Relaxed structures from a DFT study of an N vacancy near the interface of Al2SiO5 on GaN(0001)

They can include metastable forms and reference structures, such as a clean host or a free molecule. Learned potentials proposed many of the starting structures, and made any amorphous part.

A periodic cell (Al60Ga150H8N149O152Si30, charge +3), relaxed in HSE06:
549
Lattice="11.037 11.47 0 -11.92 11.47 0 0.5053 -0.5656 23.5528" pbc="T T T"
N -10.486 10.139 0.047
N -8.336 12.396 0.033
N 0.467 1.665 0.064
N 2.694 3.963 0.094
N -3.407 5.554 0.085
N -1.201 7.844 0.076
N -4.244 8.604 0.053
N 7.241 8.6 0.053
N 0.994 10.137 0.075
N -2.107 10.872 0.082
N 9.38 10.872 0.082
N 3.143 12.394 0.062
N 0.021 13.141 0.068
N 2.255 15.44 0.092
N -3.846 17.022 0.084
N -1.637 19.317 0.07
Ga 3.633 7.52 0.511
Ga 5.865 9.837 0.542
Ga -3.471 12.198 0.49
Ga 8.024 12.199 0.487
Ga -6.54 12.963 0.49
Ga 4.954 12.97 0.476
Ga -4.351 15.203 0.542
Ga 7.133 15.205 0.54
Ga 3.193 19.009 0.528
Ga -0.793 3.004 0.639
Ga 1.416 5.29 0.627
Ga -1.608 6.002 0.61
Ga -4.788 6.827 0.623
Ga 0.579 8.319 0.649
Ga -5.633 9.835 0.556
Ga -8.662 10.557 0.587
Ga 2.817 10.552 0.592
Ga -1.243 14.482 0.641
Ga -7.413 15.977 0.576
Ga 4.067 15.99 0.575
Ga 0.975 16.776 0.623
Ga -2.046 17.479 0.608
Ga -5.224 18.291 0.621
Ga -2.549 9.081 0.722
Ga -11.809 11.381 0.714
Ga -0.349 11.39 0.703
Ga -9.679 13.66 0.687
Ga 1.789 13.678 0.677
Ga 0.145 19.806 0.654
Ga -2.978 20.552 0.72
N -3.876 3.741 2.516
N 3.613 7.54 2.529
N -7.863 7.563 2.533
N -5.633 9.881 2.528
N 5.867 9.883 2.523
N -3.456 12.162 2.481
N 8.032 12.16 2.48
N -6.527 12.914 2.478
N 4.973 12.924 2.472
N -4.325 15.211 2.517
N -0.789 2.979 2.592
N 1.425 5.292 2.586
N -1.655 6.036 2.575
N -4.757 6.81 2.585
N 0.553 8.317 2.591
N -2.534 9.1 2.645
N -8.722 10.619 2.554
N 2.758 10.619 2.627
N -11.824 11.38 2.635
N -0.365 11.39 2.631
N -9.63 13.661 2.615
N 1.839 13.678 2.612
N -1.236 14.454 2.594
N -7.412 15.961 2.555
N 4.068 15.97 2.556
N 0.981 16.771 2.582
N -2.097 17.511 2.572
N -5.198 18.279 2.587
N 0.12 19.806 2.59
N -2.969 20.571 2.641
Ga 4.125 9.295 3.09
Ga 3.219 12.456 3.117
Ga 5.401 14.715 3.149
Ga 0.529 1.7 3.242
Ga -2.564 2.469 3.164
Ga 2.749 3.99 3.186
Ga -0.337 4.761 3.206
Ga -3.436 5.527 3.171
Ga -6.535 6.296 3.161
Ga 4.952 6.27 3.159
Ga 1.882 7.049 3.223
Ga -1.22 7.808 3.224
Ga -4.331 8.594 3.196
Ga 7.173 8.585 3.194
Ga -7.401 9.342 3.167
Ga -10.473 10.118 3.228
Ga 0.943 10.101 3.163
Ga -2.151 10.901 3.215
Ga 9.356 10.899 3.216
Ga -5.214 11.656 3.16
Ga 6.287 11.66 3.155
Ga -8.278 12.393 3.189
Ga 0.074 13.182 3.235
Ga -3.017 13.94 3.165
Ga -6.087 14.691 3.153
Ga 2.306 15.489 3.182
Ga -0.78 16.242 3.205
Ga -3.873 16.992 3.173
Ga 1.443 18.54 3.224
Ga -1.64 19.286 3.223
N -2.555 2.462 5.129
N -3.431 5.527 5.137
N -6.532 6.291 5.129
N 4.948 6.285 5.132
N 4.101 9.324 5.122
N -7.407 9.351 5.138
N -5.203 11.651 5.128
N 6.278 11.651 5.134
N 3.2 12.435 5.139
N -2.997 13.934 5.129
N -6.086 14.696 5.119
N 5.394 14.703 5.122
N -3.873 16.993 5.14
N 0.538 1.695 5.192
N 2.742 3.989 5.153
N -0.333 4.759 5.158
N 1.87 7.066 5.185
N -1.208 7.832 5.184
N -4.322 8.595 5.156
N 7.16 8.591 5.16
N -10.49 10.122 5.18
N 0.971 10.119 5.176
N -2.115 10.893 5.172
N 9.364 10.892 5.169
N -8.29 12.401 5.152
N 0.096 13.165 5.196
N 2.301 15.463 5.153
N -0.778 16.228 5.158
N 1.428 18.535 5.175
N -1.649 19.297 5.175
Ga 2.769 10.621 5.26
Ga -3.872 3.741 5.748
Ga 4.974 12.936 5.75
Ga 0.1 -0.09 5.82
Ga 2.311 2.204 5.803
Ga -0.788 2.973 5.777
Ga 4.51 4.495 5.756
Ga 1.431 5.259 5.787
Ga -1.662 6.028 5.758
Ga -4.773 6.802 5.755
Ga 6.713 6.793 5.755
Ga 3.644 7.543 5.771
Ga -7.836 7.572 5.786
Ga 0.553 8.329 5.805
Ga -2.563 9.1 5.782
Ga 8.938 9.1 5.779
Ga -5.655 9.867 5.779
Ga 5.853 9.868 5.762
Ga -8.723 10.619 5.811
Ga -0.363 11.394 5.805
Ga -3.451 12.166 5.778
Ga 8.054 12.162 5.787
Ga -6.533 12.922 5.768
Ga 1.854 13.699 5.78
Ga -1.244 14.456 5.779
Ga -4.326 15.206 5.757
Ga 4.07 15.989 5.758
Ga 0.984 16.753 5.778
Ga -2.103 17.509 5.766
Ga 0.117 19.816 5.815
N -0.783 2.974 7.731
N -3.867 3.732 7.709
N 4.495 4.493 7.716
N 1.435 5.281 7.741
N -1.647 6.025 7.706
N -4.775 6.795 7.712
N 6.696 6.799 7.718
N 3.635 7.548 7.735
N -7.836 7.562 7.735
N -2.548 9.098 7.746
N 8.94 9.099 7.74
N -5.655 9.868 7.737
N 5.822 9.876 7.734
N -3.442 12.171 7.733
N 8.047 12.155 7.743
N -6.547 12.929 7.719
N 4.952 12.927 7.715
N -1.227 14.445 7.735
N -4.326 15.205 7.716
N 4.058 15.976 7.722
N 0.979 16.755 7.731
N -2.095 17.51 7.714
N 0.086 -0.095 7.789
N 2.301 2.204 7.776
N 0.581 8.365 7.777
N -8.733 10.615 7.779
N -0.363 11.388 7.787
N 1.846 13.676 7.768
N 0.125 19.833 7.771
Ga -3.431 5.535 8.3
Ga -5.226 11.665 8.341
Ga -3.866 16.996 8.305
Ga 0.524 1.694 8.389
Ga -2.533 2.473 8.373
Ga 2.745 3.992 8.394
Ga -0.325 4.747 8.356
Ga 4.967 6.209 8.406
Ga -6.536 6.293 8.396
Ga 1.882 7.034 8.415
Ga -1.255 7.785 8.354
Ga -4.341 8.578 8.356
Ga 7.215 8.556 8.361
Ga -7.415 9.329 8.421
Ga -2.208 10.881 8.425
Ga 9.36 10.872 8.423
Ga 6.294 11.669 8.368
Ga -8.286 12.389 8.407
Ga 0.056 13.185 8.417
Ga -2.996 13.953 8.375
Ga -6.099 14.701 8.36
Ga 5.418 14.773 8.366
Ga 2.297 15.545 8.397
Ga -0.78 16.236 8.355
Ga 1.444 18.543 8.382
Ga -1.634 19.291 8.356
Ga -10.488 10.141 8.467
Ga 3.29 12.777 8.536
Ga 4.362 9.043 8.564
Ga 0.592 10.03 8.636
N -3.411 5.543 10.222
N -3.853 17.019 10.229
N -2.531 2.493 10.331
N -0.314 4.754 10.302
N 1.887 7.048 10.335
N -1.18 7.808 10.283
N -4.339 8.566 10.296
N 7.128 8.57 10.296
N -5.218 11.696 10.261
N 6.27 11.695 10.28
N -2.978 13.961 10.334
N -6.11 14.736 10.306
N 5.364 14.728 10.307
N -0.758 16.224 10.302
N 1.449 18.522 10.311
N -1.615 19.282 10.291
N 0.5 1.692 10.351
N 2.737 4.004 10.362
N 4.93 6.258 10.362
N -7.412 9.292 10.374
N 4.075 9.293 10.395
N -2.179 10.865 10.395
N 9.307 10.857 10.401
N -8.285 12.382 10.377
N 3.188 12.391 10.379
N 0.05 13.163 10.366
N 2.292 15.476 10.358
N 4.494 17.722 10.352
N -10.503 10.171 10.48
N 0.943 10.162 10.504
Ga -1.658 6.025 10.85
Ga 2.284 2.196 10.888
Ga -3.877 3.795 10.861
Ga -4.765 6.775 10.886
Ga 6.72 6.77 10.9
Ga -5.645 9.882 10.898
Ga 5.882 9.898 10.948
Ga -6.525 12.935 10.941
Ga 1.805 13.707 10.928
Ga -4.331 15.266 10.858
Ga -2.094 17.513 10.852
Ga 0.14 19.795 10.941
Ga -0.775 3.003 10.982
Ga 1.423 5.277 10.981
Ga 0.553 8.271 10.99
Ga -2.585 9.019 11
Ga 8.92 9.017 10.998
Ga 11.049 11.408 11.049
Ga -3.506 12.192 10.972
Ga 8.017 12.193 10.971
Ga 4.994 12.939 10.982
Ga -1.242 14.492 10.992
Ga 0.975 16.785 10.97
Ga 4.495 4.49 11.058
Ga -7.848 7.52 11.107
Ga -8.666 10.588 11.116
Ga 2.796 10.584 11.109
Ga -0.483 11.441 11.098
Ga 4.054 15.985 11.062
Ga 3.616 7.479 11.153
H -2.402 8.693 12.482
H -2.939 20.096 12.475
O -5.449 10.354 12.598
O 5.96 10.373 12.644
O 2.229 2.096 12.744
O -3.91 3.832 12.701
O -1.688 5.681 12.687
O -4.629 6.407 12.666
O -4.354 15.302 12.701
O -2.132 17.141 12.687
O -5.079 17.878 12.68
O 0.516 19.645 12.742
O 0.938 8.198 12.761
O -3.578 12.56 12.833
O 7.902 12.557 12.83
O -6.469 13.297 12.795
O 5.019 13.294 12.811
O 1.782 13.554 12.759
O -0.398 0.385 12.892
O -0.375 3.163 12.875
O 4.154 4.168 12.922
O 1.167 5.458 12.87
O 3.541 7.077 12.917
O -8.175 10.429 12.877
O 3.257 10.433 12.854
O -0.845 11.854 12.92
O -0.817 14.63 12.882
O 3.707 15.614 12.919
O 0.729 16.916 12.86
O 3.112 18.512 12.871
Al -4.816 13.737 13.423
Al 6.685 13.741 13.433
Al 0.613 1.782 13.52
Al -0.362 4.831 13.507
Al -3.282 5.439 13.509
Al 0.161 13.258 13.545
Al -0.798 16.306 13.504
Al -3.723 16.898 13.51
Al -8.062 13.699 13.609
Al 3.423 13.714 13.623
Al 2.156 6.611 13.84
Al 1.707 18.111 13.793
Al -2.441 11.656 13.907
Al 9.065 11.653 13.886
O -3.337 10.084 14.009
O 8.139 10.089 13.984
Si -5.026 10.073 14.09
Si 6.46 10.08 14.115
Si 0.544 8.808 14.203
Si 0.108 20.281 14.173
Al -5.129 7.038 14.272
Al 6.364 7.036 14.295
O -10.142 10.188 14.435
O 1.33 10.19 14.448
Si -8.609 10.784 14.375
Si 2.861 10.784 14.373
O -1.432 20.356 14.439
Si 4.29 4.747 14.462
O -0.991 8.862 14.488
Si 3.832 16.228 14.453
O -3.357 7.03 14.611
O -5.542 8.643 14.597
O 5.952 8.644 14.613
O 3.019 12.347 14.617
O -8.473 12.352 14.632
O -3.785 18.498 14.613
O -2.664 4.475 14.847
O 5.569 5.59 14.839
Al 8.84 8.631 14.843
O 5.124 17.057 14.82
Al -2.65 8.626 14.864
O -3.114 15.942 14.857
O 2.963 5.493 15.118
O 1.159 7.529 15.083
O -4.796 13.879 15.091
O 6.676 13.887 15.098
O -7.82 14.705 15.137
O 3.644 14.717 15.144
O 2.513 16.98 15.102
O 0.708 19 15.064
O 0.78 1.728 15.189
O -5.436 11.179 15.157
O 6.059 11.186 15.181
O 0.353 13.203 15.207
O -0.267 5.253 15.276
O -0.709 16.719 15.273
O -2.19 12.238 15.47
O 9.272 12.233 15.457
O -7.918 10.278 15.831
O 3.56 10.277 15.823
Si -1.696 4.759 16.037
Si -2.136 16.228 16.037
O -2.867 9.236 16.423
O 8.608 9.251 16.4
Al -0.332 18.231 16.437
Al 0.1 6.758 16.453
Al 1.09 0.855 16.582
Al -6.297 11.091 16.648
Al 0.643 12.313 16.595
Si -5.228 13.909 16.588
Si 6.245 13.914 16.595
Al 5.184 11.105 16.66
O -6.591 12.987 16.841
O 4.878 12.998 16.848
Al -8.256 13.868 16.762
Al 3.201 13.889 16.779
O -1.369 3.383 16.872
O -10.694 10.605 16.877
O 0.783 10.595 16.884
O -1.798 14.849 16.87
O 1.764 3.514 16.991
Al 2.775 5.035 16.992
O -1.778 6.121 16.952
Al -2.414 12.829 17.026
Al 9.056 12.809 17.016
O 1.346 14.985 16.994
Al 2.347 16.526 16.985
O -2.218 17.586 16.954
O -5.312 15.359 17.232
O 6.178 15.364 17.238
O -9.206 12.462 17.301
O 2.274 12.456 17.298
O 1.47 6.189 17.43
O -0.306 8.168 17.397
Al -8.812 10.643 17.381
Al 2.668 10.638 17.377
O 1.029 17.663 17.424
O -0.752 19.645 17.365
O -4.125 13.088 17.541
O 7.347 13.083 17.543
Al 0.229 3.247 17.722
O 3.895 6.609 17.709
O -4.768 6.782 17.747
Al -0.196 14.722 17.719
O 3.454 18.083 17.702
O 4.016 3.885 17.752
O 6.71 6.776 17.758
Si -3.329 9.704 17.84
Si 8.152 9.7 17.826
O -4.938 10.139 17.769
O 6.541 10.132 17.773
O 3.583 15.372 17.757
O -0.17 1.394 17.882
O -0.603 12.866 17.89
Si 0.408 9.436 17.974
Si -0.038 20.908 17.955
Al -3.046 6.739 18.232
O -9.448 9.061 18.179
O 2.038 9.061 18.186
O -7.259 10.803 18.202
O 4.221 10.798 18.203
O -2.538 11.189 18.232
O 8.937 11.188 18.224
Al -3.483 18.2 18.231
Si -6.157 6.903 18.534
Si 5.319 6.896 18.542
Al 2.419 7.332 18.455
Al 1.978 18.807 18.454
Al -6.354 15.554 18.606
Al 5.133 15.564 18.608
O -3.028 8.447 18.824
O 8.46 8.442 18.805
O -0.159 4.102 19.183
Al -6.036 10.064 19.218
Al 5.445 10.059 19.219
O -0.212 10.206 19.213
O -0.593 15.571 19.181
O -0.665 21.667 19.197
O -2.64 5.319 19.273
O -6.511 8.307 19.284
O 4.966 8.301 19.298
Al -1.161 11.62 19.259
Al 10.319 11.618 19.252
O -3.079 16.779 19.271
Al -4.377 13.199 19.4
Al 7.098 13.2 19.4
O -2.318 2.551 19.479
O -2.75 14.013 19.471
O 5.374 5.583 19.567
O 4.941 17.062 19.562
Si -1.716 4.097 19.673
O -5.718 14.288 19.651
O 5.757 14.29 19.652
Si -2.151 15.56 19.67
O -4.819 11.549 19.976
O 6.656 11.548 19.974
O 2.076 6.979 20.061
O 1.628 18.438 20.055
O -0.791 0.903 20.901
O -1.229 12.372 20.908
O -6.128 10.024 21.08
O 5.35 10.022 21.086
O 1.418 2.571 21.32
O -1.356 3.827 21.302
O 2.324 4.727 21.315
O -2.084 7.304 21.315
O -10.177 11.099 21.312
O 1.307 11.099 21.338
O 0.983 14.041 21.321
O -1.793 15.29 21.299
O 1.884 16.2 21.318
O -2.528 18.767 21.312
O -5.128 7.495 21.36
O 6.347 7.491 21.369
O -8.554 9.041 21.377
O 2.932 9.046 21.406
O -3.44 9.848 21.358
O 8.034 9.841 21.353
O -4.257 13.446 21.353
O 7.216 13.442 21.355
O -7.309 14.097 21.424
O 4.169 14.081 21.43
Al -2.042 2.148 21.524
Al -5.816 5.877 21.51
Al 5.661 5.867 21.511
O 0.31 6.039 21.491
Si 2.402 6.355 21.501
O 4.043 6.678 21.529
Al -6.873 8.437 21.529
Al 4.611 8.43 21.525
O 0.236 8.654 21.485
Si -4.724 10.796 21.48
Si 6.757 10.795 21.476
Al -2.483 13.617 21.53
Si -5.679 14.406 21.514
Si 5.798 14.407 21.511
O -5.224 15.949 21.513
O 6.247 15.95 21.512
O -0.138 17.505 21.487
Si 1.967 17.831 21.499
O 3.604 18.151 21.516
O -0.213 20.123 21.465
Al 0.463 4.232 21.573
Al 0.025 15.706 21.573
Al -3.55 8.133 21.702
Al 7.931 8.126 21.702
Al 0.831 0.993 21.758
Al 3.049 3.208 21.797
Si -9.961 9.594 21.823
Si 1.522 9.594 21.841
Al 0.39 12.468 21.76
Al 2.612 14.684 21.794
Si -0.602 7.318 21.871
Si -1.042 18.789 21.865
H -2.941 5.002 22.619
H -1.607 10.225 22.617
H 9.893 10.226 22.618
H -7.883 11.832 22.567
H 3.589 11.818 22.596
H -3.38 16.468 22.618
N -4.744 11.126 23.256
N 6.739 11.125 23.254
N -2.013 1.934 23.429
N 2.311 6.519 23.381
N -2.456 13.403 23.432
N -5.605 14.158 23.424
N 5.875 14.165 23.425
N 1.872 17.996 23.378
N 0.211 4.172 23.521
N -6.007 5.718 23.54
N 5.476 5.708 23.541
N -6.85 8.742 23.5
N 4.632 8.74 23.526
N -0.229 15.644 23.521
